Computed values

Y6Sb5Se [C2/m], (010) surface, 19.2 Å film by r²SCAN -> surface energy per unit area 1.17 J/m²